DFT results

With r2SCAN+rVV10, we obtain for C2H8MnN10 [P2_1, #4] a bulk over shear modulus of 2.54, a longitudinal sound speed of 4.38 km/s, a transverse sound speed of 2.23 km/s, a mean sound speed of 2.49 km/s, a Debye temperature of 346 K and a minimum lattice thermal conductivity of 1.1 W/(m K).
With r2SCAN meta-GGA, we obtain for VMn3Ga2C2 [P3m1] (remark: metallic, and in good metals electrons carry most of the heat) a bulk over shear modulus of 1.54, a longitudinal sound speed of 6.65 km/s, a transverse sound speed of 3.93 km/s, a mean sound speed of 4.35 km/s, a Debye temperature of 573 K and a minimum lattice thermal conductivity of 1.6 W/(m K).
With r2SCAN meta-GGA, we obtain for Ag5La4Rh2 [P2/m, #10] (remark: metallic, and in good metals electrons carry most of the heat) a bulk over shear modulus of 3.42, a longitudinal sound speed of 3.34 km/s, a transverse sound speed of 1.53 km/s, a mean sound speed of 1.73 km/s, a Debye temperature of 177 K and a minimum lattice thermal conductivity of 0.42 W/(m K).
With r2SCAN meta-GGA, we obtain for barium hexafluorohafnate [R-3m, #166] a bulk over shear modulus of 2.28, a longitudinal sound speed of 3.92 km/s, a transverse sound speed of 2.06 km/s, a mean sound speed of 2.30 km/s, a Debye temperature of 276 K and a minimum lattice thermal conductivity of 0.72 W/(m K).